Simulation summary

W vacancy near the interface of a-HfO2 on single-layer WSe2, 3.2 Å into the 2D WSe2 monolayer from interface 1, 6 Se nearest neighbours; TASK (remark: one site in one model; a metastable level in HSE06; the carrier is trapped on other atoms nearby; not converged with the cell's size; the same calculation in HSE06 missed its lab check); transition level above valence band of monolayer WSe2 (-2/-3) 1.24 eV
β-Si3N4(0001) surface with 6.0 NH2 groups and 6.0 NH groups per nm², etch step (*N)2(*NH)Ti(NH2) + HF(g) + H2O(g) → (*N)2(*NH)TiF + H2O(g) + NH3(g) (HF replacing NH2, with H2O as the proton's relay; Ti in place of the reacting Si atom), simulation box with 1.50 nm² in-plane area; r2SCAN+rVV10 (remark: not checked against measurements; a proton is already shared or passed in the adsorbed state); co-adsorption energy of both molecules before reaction (negative if bound) -1.84 eV
OH⁻-induced Si–C bond scission in Si(OH)3–CH3 (low-k OSG cluster model) in aqueous solution, no extra explicit waters, [etchant] = 1 mol/L, by an associative mechanism; PBE0-D3(BJ)/SMD//B3LYP-D4 (remark: this method missed its lab check; with so few waters the separated reactants lie too high, so the etchant seems too reactive); Gibbs energy of the reactant complex relative to the separated reactants (25 °C) -45.7 kJ/mol; Gibbs energy of the first transition state relative to the separated reactants (Si-O forms, 25 °C) 16.3 kJ/mol; Gibbs energy of the intermediate relative to the separated reactants (adduct, 25 °C) -6.7 kJ/mol; Gibbs energy of the second transition state relative to the separated reactants (Si-C breaks and H transfer, 25 °C) 69.1 kJ/mol; Gibbs energy of the product complex relative to the separated reactants (25 °C) -121.8 kJ/mol
in-layer H interstitial in free-standing GaS monolayer; r2SCAN+rVV10+SOC (remark: such values missed their lab check); transition level above valence band (+1/-1) 1.57 eV; transition level below conduction band (+1/-1) 1.23 eV; transition level relative to the vacuum level (+1/-1) -4.92 eV
gas-phase protolysis MoH2(EtCp)2 + N2H4 → MoH(NH2NH)(EtCp)2 + H2; transition-state theory with Eckart tunneling on ωB97M-V//ωB97X-D3(BJ) (remark: this method missed its lab check on rates); log10 of the reaction probability per collision (100 °C, high-pressure limit) -40.4; log10 of the reaction probability per collision (200 °C, high-pressure limit) -33.1; log10 of the reaction probability per collision (300 °C, high-pressure limit) -28.3; log10 of the reaction probability per collision (400 °C, high-pressure limit) -24.9
TaC [Fm-3m], free-standing 0.44 nm diameter [100] nanowire, 6 atoms per repeat, as Ta3C3, 300 K, current along the wire; RPBE on rescaled r2SCAN geometries (remark: not checked against measurements; very sensitive to the Fermi level); ballistic conductance 1.18 G₀; ballistic conductance per cross-sectional area 0.603 ×10¹⁵ S/m²; ratio to the bulk's ballistic conductance per area 0.650; ratio to the bulk's conductivity (at the same constant relaxation time) 0.500
amorphous In-Ga-Zn oxide (In:Ga:Zn = 2:1:3), O atom (bonded to 3 In and 1 Zn; 2.94 Å from the defect) at interstitial H (charge -1; as H on metal; nearest metals In at 1.8 Å, Zn at 2.4 Å, Zn at 2.5 Å, In at 2.8 Å and Zn at 3.0 Å); HSE06 on r2SCAN geometries (remark: such values missed their lab check; a learned potential made the glass; usually not the lowest form at this charge); quadrupole coupling C_Q of ¹⁷O 3.44 MHz
gas-phase protolysis MoH2Cp2 + HN(CH3)2 → MoH(N(CH3)2)Cp2 + H2; ωB97X-D3(BJ); Mo-N distance (new bond in the first product) 2.06 Å; Mo-N Mayer bond order (new bond in the first product) 0.84; Hirshfeld charge on the Mo in the first product 0.48 e; H-H distance (new bond in the second product) 0.76 Å; H-H Mayer bond order (new bond in the second product) 1.00
volume diffusion of Nb in fcc Ir; GGA-PBEsol (remark: the same calculation in r2SCAN missed its lab check); energy of the substitutional Nb above the most stable state of Nb there 0.00 eV; energy of the pair of substitutional Nb and a vacancy on Ir sites above the most stable state of Nb there 1.79 eV
a-In2O3, O atom (bonded to 3 In; 2.85 Å from the defect) at an O vacancy holding one H (charge +1; as H on metal; the missing O was bonded to 4 In; nearest metals In at 1.9 Å, In at 2.2 Å, In at 2.2 Å, In at 2.7 Å and In at 3.4 Å); r2SCAN meta-GGA (remark: not checked against measurements; a learned potential made the glass; without the cell's charged background, about 0.2 eV higher per unit of positive charge; with the core hole its sign may differ); initial-state O 1s binding-energy shift (relative to its element's mean in the defect-free film) -0.26 eV; initial-state O 1s binding-energy shift (relative to the same atom without the defect) 0.17 eV
dissociation of adsorbed Mo(NH2)(CO)4 into adsorbed Mo(NH)(CO)4 and H on Mo/N-terminated β-Mo2N(001); r2SCAN+rVV10//rev-vdW-DF2 (remark: the same calculation in rev-vdW-DF2 missed its lab check; a ligand is bound by another atom than usual; the barrier may be far too high, as the path may not begin at the reactant's lowest pose); activation barrier from the adsorbed reactant 1.71 eV
2H-MoSe2 (P63/mmc) with Ge on 2.08% of the Se sites (6.7×10²⁰ cm⁻³), bulk layered crystal, periodic array of neutral dopants, at the undoped r2SCAN+rVV10 lattice, no spin-orbit coupling; TASK on r2SCAN+rVV10 geometries (remark: not checked against measurements); calculated mean energy of the impurity band in the gap (above the valence band edge) 0.61 eV; calculated bottom of the impurity band in the gap (above the valence band edge) 0.55 eV; calculated top of the impurity band in the gap (above the valence band edge) 0.72 eV; filling of the impurity band in the gap 0.0 %; share on Ge of the impurity band in the gap 29 %; share on Ge's neighbors of the impurity band in the gap 28 %